Simulation summary

| crystal | symmetry | system | theory | result |
|---|---|---|---|---|
| YbMgSn | P31m | Ga atom occupying a Sn lattice site (GaSn) (next to 3 Mg and 6 Yb), site fraction 1/9 | SevenNet-0 (machine-learned potential) | ΔE_sub 0.60 eV |
| HgBi2 | P-3m1 | (10-10) face, slab thickness = 11.7 Å | DFT-r2SCAN | surface energy σ 0.47 J m⁻² |